Simulation summary

With BLYP, we obtain for Al₆CuIrPt (P4mm) (remark: doubtful: it includes the strain energy of another functional's geometry) a formation energy of -0.56 eV/atom. Calculations on C₆H₄BCl₃N₂Te (C2/m) with r2SCAN+D3(BJ) yield a formation energy of -0.26 eV/atom.